Computed values

compound  space group  system  method  remark  result
Sc2HfNiCu2Al3 (010)  Amm2, No. 38  17.9 Å thin film  r2SCAN  -  mean distance to the nearest neighbour 2.571 Å; distance between the film's outermost nuclei 16.71 Å; shortest distance between two atoms 2.437 Å
LiRuO3 (100)  Pnma, No. 62  10.3 Å thin film  r2SCAN  -  mean distance to the nearest neighbour 1.854 Å; distance between the film's outermost nuclei 10.12 Å; shortest distance between two atoms 1.737 Å
KZrSe2F (010)  P2_1/m, No. 11  3.8 Å thin film  r2SCAN  -  mean distance to the nearest neighbour 2.290 Å; distance between the film's outermost nuclei 3.179 Å; shortest distance between two atoms 1.955 Å
monoclinic NiCo2Se4  C2/m  (001) surface, 5.3 Å film  r2SCAN  -  mean distance to the nearest neighbour 2.212 Å; distance between the film's outermost nuclei 4.303 Å; shortest distance between two atoms 2.184 Å
Au3Ag2In2  C2/m  (100) surface, 17.7 Å film  PBEsol  -  mean distance to the nearest neighbour 2.818 Å; distance between the film's outermost nuclei 16.56 Å; shortest distance between two atoms 2.772 Å
LaTa2Fe3 (110)  P4/mmm, No. 123  8.6 Å thin film  r2SCAN  doubtful: the cells may be in different spin or electronic states, so their differences needn't come from the stated change  mean distance to the nearest neighbour 2.626 Å; shortest distance between two atoms 2.485 Å
Ca2CdSbBi (100)  Cmc2_1, No. 36  4.7 Å thin film  PBEsol  -  mean distance to the nearest neighbour 2.930 Å; distance between the film's outermost nuclei 3.428 Å; shortest distance between two atoms 2.847 Å
SrCuSn2 (001)  Cmcm, No. 63  4.5 Å thin film  PBEsol  -  mean distance to the nearest neighbour 2.726 Å; distance between the film's outermost nuclei 2.406 Å; shortest distance between two atoms 2.550 Å
Rh5Pt3  P4/mmm  (110) surface, 5.7 Å film  r2SCAN  -  mean distance to the nearest neighbour 2.647 Å; distance between the film's outermost nuclei 3.757 Å; shortest distance between two atoms 2.610 Å
Pt3Au2  -  thin (0001)-oriented layer, thickness ≈ 12 Å, indexed as {111} in the underlying cubic cell, Ni substituted for the outermost Pt  PBEsol  -  mean distance to the nearest neighbour 2.652 Å; distance from a replaced site to the nearest atom of the rest of the film 2.616 Å
PdSnS (010)  Pca2_1, No. 29  12.2 Å thin film  PBEsol  -  mean distance to the nearest neighbour 2.435 Å; distance between the film's outermost nuclei 9.954 Å; shortest distance between two atoms 2.328 Å
Mg2Zn3Al2  -  thin (010)-oriented layer, ≈10-Å-thick layer with the outermost Mg substituted by Ag, indices in the ordered crystal's lattice basis  PBEsol  -  mean distance to the nearest neighbour 2.745 Å; height between the outermost atoms 8.308 Å; distance from a replaced site to the nearest atom of the rest of the film 2.690 Å